DFT results

GaRh<sub>4</sub>Fe<sub>3</sub> in P4<sub>2</sub>/mmc | DFT (r2SCAN) | volume 13 Å³ per atom
molybdenum pentafluoride in C2/m | r2SCAN+U+rVV10 | largest atomic moment 0.49 μB | magnetisation 0.00 T | lead of parallel spins over the best other order -16 meV per magnetic atom